Simulation summary

formula, space group, case, functional, remark, result
HfZrO4, Pc, "La on Hf's site, polar orthorhombic phase, Hf and Zr in alternate (001) planes, charge 0, spin 1/2, about C1 symmetry, nucleus: Hf with 7 O at 2.09 to 2.20 Å, 2.13 Å from the atom with the most spin", HSE06 hybrid DFT, "a lower, rearranged state exists; the defect's images may have set the spin's place; the isotropic part lacks core polarization", isotropic ¹⁷⁷Hf hyperfine coupling a -15.9 MHz; axial ¹⁷⁷Hf hyperfine coupling b (A∥ = a + 2b) -0.51 MHz
gas-phase dissociative ionization e⁻ + ZnH(OiPr) → Zn(OiPr)⁺ + H + 2 e⁻, -, -, r2SCAN-D4//ωB97X-D3(BJ), not checked against measurements, thermochemical threshold energy at 0 K 11.45 eV
CaSn, "Cmcm, orthorhombic", "geometry optimized at the r²SCAN level, axis convention c < a < b", r2SCAN meta-GGA, -, ballistic conductance per area (across the (111) plane) 0.260 ×10¹⁵ S/m²
Si–H oxidation reaction between Si(OH)2F-H and CH3C(O)OOH in water, -, "3 more waters included explicitly, 1 mol dm⁻³ etchant, oxidation proceeds stepwise", ωB97M-V/SMD//B3LYP-D4, "this method missed its lab check; probably too high, as this functional overestimates saddles with a long O-O bond", "Gibbs energy of the second transition state relative to the separated reactants (H-O forms, Si-H breaks and O-O breaks, 25 °C) 94.8 kJ/mol"
clean (001) surface of monoclinic WO3, -, "ordered monolayer of the amine C10H6F17N (R-NH2 → RNH2*, R = 1H,1H,2H,2H-perfluorodecyl), coverage 1.84 molecules nm⁻², 1 per surface cell", BEEF-vdW on rev-vdW-DF2 geometries, this kind of calculation missed its lab check; such changes were mostly too negative, "change in work function on coating (the step in the vacuum level, with no band bending) -0.50 eV"
asymmetric 48.6° grain boundary (2 -5 0)/(-14 -1 8) (Σ87) in CsCl-type NiAl, -, -, LAK + Landauer transport, the same calculation in r2SCAN missed its lab check on pure metals' clean boundaries, specific resistance 0.759 fΩ m²; mean electron reflection probability (incident from the (2 -5 0) grain) 43.1 %; mean electron reflection probability (incident from the (-14 -1 8) grain) 43.9 %; Landauer conductance per area 0.5724 ×10¹⁵ S/m²
CaCo2Si2, "I4/mmm, tetragonal", r²SCAN geometry, r2SCAN + Boltzmann transport with a constant relaxation time, this method missed its lab check on Hall coefficients for a constant mean free path, ordinary weak-field Hall coefficient at 295 K (negative if electron-like) (field along a) 2.96 ×10⁻¹⁰ m³/C; ordinary weak-field Hall coefficient at 295 K (negative if electron-like) (field along c) -0.458 ×10⁻¹⁰ m³/C; ordinary weak-field Hall coefficient at 295 K (negative if electron-like) (averaged over directions) 1.82 ×10⁻¹⁰ m³/C
Cl-terminated (-111) surface of monoclinic HfO2 with 9.2 Cl atoms per nm², -, "reaction Hf* + PEt3(g) → Hf(PEt3)* at a top Hf atom (originally bonded to 4 O and 3 Cl), 1.31 nm² supercell", r2SCAN+rVV10, not checked against measurements; a state may be metastable; includes the strain of a crowded layer; may include a rearrangement of the surface, reaction energy of the ligand's uptake -1.52 eV
adsorbate-free Cu(100), -, "surface Cu atom (bonded to 8 Cu, and to O of the adsorbate; 0.1 Å above the adsorbate-free surface's top heavy atom; one of 4 alike) beside reacted O3 (split into O (on Cu) and O2 (on Cu)), surface concentration Γ = 0.99 nm⁻²", r2SCAN on r2SCAN+rVV10 geometries, other products may be lower, "Bader charge of Cu (ground state) 0.24 e; Bader charge of Cu (with the core hole, counting its charge) 0.71 e"
amorphous InGaZnO4 (cooled at 270 K/ps), -, "Ga atom (bonded to 4 O at 1.84 to 1.89 Å) (the higher in coupling of 2 such), defect-free, quenched sample 1", r2SCAN meta-GGA, such values missed their lab check; a learned potential made the glass, quadrupole coupling C_Q of ⁷¹Ga 13.8 MHz; field-gradient asymmetry η 0.30
clean ruthenium (0001) surface, -, "reaction Hf(MeCp)2Me(OMe) → C14H19HfO* + H* (by C-H scission; Hf(MeCp)2Me(OMe) = methoxo(methyl)bis(methylcyclopentadienyl)hafnium) at a full inhibitor layer of trimethoxy(propyl)silane (bound by Si(nPr)(OMe)3 → SiC6H15O3* + ½ H2; 1.9 per nm²), less one molecule per cell,, surface cell area 1.57 nm², p = 10 Pa", transition-state theory on optB88-vdW//r2SCAN+rVV10, not checked against measurements; an unconfirmed saddle; other bonds change too; with estimated vibrations, Arrhenius activation energy of the reaction from the adsorbed state (250 °C) 1.12 eV; log10 of the rate constant of the reaction from the adsorbed state in s⁻¹ (250 °C) 2.3; log10 of the reverse rate constant in s⁻¹ (250 °C) 2.6; log10 of the reaction probability per collision (250 °C) -2.4
the reaction CH3C* + O* → CH2C* + OH* on W(110), -, -, rev-vdW-DF2, this method missed its lab check, activation barrier from the separately adsorbed reactants 1.70 eV
germanium (100)-(2×1) surface with one OH group and one hydrogen atom per dimer and the groups lined up on one side of the row, -, "band of the rock of CH3 bonded to Si (mixed with the antisymmetric Si-C stretch of CH3 bonded to Si; the 2nd highest in wavenumber of 3 such; 2 modes per cell) at the reacting site after the step O-H* + SiMe3(NMe2) → O-SiMe3* + HNMe2, 1.3 nm² surface cell", r2SCAN+rVV10, the product may have lower forms, harmonic wavenumber of the band's lowest mode 752 cm-1; harmonic wavenumber of the band's highest mode 759 cm-1
the gas-phase dissociative ionization e⁻ + WF2Cl3 → WF2Cl2⁺ + Cl + 2 e⁻, -, -, CCSD(T)//ωB97X-D3(BJ), not checked against measurements, thermochemical threshold energy at 0 K 11.55 eV
"slab model of the monoclinic Hf0.5Zr0.5O2 (-111) surface (P21/c, free-standing, 6 cation layers)", -, "Hf and Zr in alternate planes, bare, doped with 2 Gd for Hf and 1 O vacancy per 44 Å² cell, dopants in the middle layers", one-shot HSE06 on r2SCAN+rVV10 orbitals and geometries, not checked against measurements; the k-mesh can miss a band edge; 4f levels left out, ionisation energy (face with the higher vacuum level) 7.64 eV; ionisation energy (face with the lower vacuum level) 7.15 eV; electron affinity (face with the higher vacuum level) 3.00 eV; electron affinity (face with the lower vacuum level) 2.52 eV; computed band gap (counting any surface states) 4.6 eV
missing O atom near the interface of amorphous ZrO2 with amorphous Al2O3, -, "4.2 Å from interface 1 in a-ZrO2, coordinated by 3 Zr", HSE06 hybrid DFT, one site in one model; the glass itself may hold the carrier; this method missed its lab check; includes rebonding, vertical level above valence band of amorphous ZrO2 (charge -1 to 0) 3.60 eV; relaxation energy after the vertical transition (charge -1 to 0) 1.12 eV; mass-weighted displacement ΔQ between the charge states (0/-1) 16.3 amu^½ Å
amorphous-phase Si3N4, -, "one Ar atom, most favorable site in one cell, center to nearest glass atom 2.55 Å before insertion, shortest contact after insertion 2.68 Å for Ar–N", r2SCAN+rVV10, not checked against measurements; a learned potential made the glass, "solution energy (from the free gas, negative if bound) 1.12 eV; zero-point correction to the solution energy 0.04 eV"
molybdenite (MoS2), "P63/mmc, hexagonal", "substitutional nickel on the molybdenum site, atoms exchanged with reservoirs of the pure elements", HSE06 hybrid DFT, a hybrid suits this metal reservoir poorly; not checked against measurements, formation energy with Fermi level at valence band top (charge 0) 4.90 eV; formation energy with Fermi level at valence band top (charge -4) 9.29 eV
the reaction CCN* → CN* + C* on Si-terminated NbSi2(10-12), -, -, r2SCAN+rVV10//rev-vdW-DF2, not checked against measurements; the surface itself rearranges, reaction energy (each species adsorbed separately) 0.76 eV
the gas-phase dissociation Mo(MeCp)(CO)(NO) → Mo(CO)(NO) + MeCp, -, -, r2SCAN-D4//ωB97X-D3(BJ), not checked against measurements; the double hybrid and the other functionals disagree; a ground state's spin is unsure, bond dissociation energy at 0 K 4.28 eV
*SiH2N(C(CH3)(NCH3))(CH3) dissociation to *Me-amd + *SiH2 on the Si termination of IrSi(011) (unit cell with b < a < c), -, "Me-amd: N,N'-dimethylacetamidinate", r2SCAN+rVV10//rev-vdW-DF2, the same calculation in rev-vdW-DF2 missed its lab check, activation barrier from the adsorbed reactant 0.50 eV
pair of neutral S and Ge atoms in vacuum, -, "lowest electronic state found, classical scattering, repulsive part of the potential, vs. center-of-mass energy", scalar-relativistic r2SCAN, not checked against measurements, momentum-transfer cross section (at 100 eV) 3.35 Å²; momentum-transfer cross section (at 300 eV) 1.95 Å²; momentum-transfer cross section (at 1000 eV) 1.00 Å²; momentum-transfer cross section (at 3000 eV) 0.475 Å²
C, Fd-3m, "Sc on C's site, charge -1, no free-carrier scattering, 1e20 defects/cm³", PBEsol (partly with r2SCAN force constants) + T-matrix and Boltzmann transport, "the same calculation in r2SCAN missed its lab check on dopants that give free carriers; from a small supercell, whose images affect the defect strongly", mean phonon-defect scattering rate from the mass change alone (4 THz) 0.40 ns⁻¹; mean phonon-defect scattering rate from the mass change alone (6 THz) 2.8 ns⁻¹; mean phonon-defect scattering rate from the mass change alone (8 THz) 14 ns⁻¹; mean phonon-defect scattering rate from the mass change alone (12 THz) 260 ns⁻¹; mean phonon-defect scattering rate from the mass change alone (16 THz) 99 ns⁻¹; mean phonon-defect scattering rate from the mass change alone (24 THz) 73 ns⁻¹
gas-phase dissociative ionization e⁻ + Zn(OH)(acac) → Zn(OH) + acac⁺ (rearranged) + 2 e⁻, -, acac: acetylacetonato, ωB97M-V//ωB97X-D3(BJ), not checked against measurements, thermochemical threshold energy at 0 K 12.38 eV